Within a mean-field microkinetic model on optB88-vdW//rev-vdW-DF2 (worse than guessing on published processes), thermally activated ALD of PtSi using Pt(PF₃)₄/SiH₃N(CH₃)₂ cycles on PtSi(011) terminated by silicon (cell edges b < a < c) (doses: 10 Pa for 2 s then 100 Pa for 10 s, with 5 s purges) (remark: this model missed its lab check; growth from the precursor alone may be false; saturation is unsure, as dense layers rebuild the surface; no growth of PtSi, with solid C favoured; that may be false, as this functional puts deposition too far uphill) is found to have a net Pt atom uptake per ALD cycle at 300 °C of 0.00 atoms/nm², a net Si atom uptake per ALD cycle at 300 °C of 0.00 atoms/nm², a net Pt atom uptake per ALD cycle at 400 °C of 0.053 atoms/nm² and a net Si atom uptake per ALD cycle at 400 °C of 0.053 atoms/nm².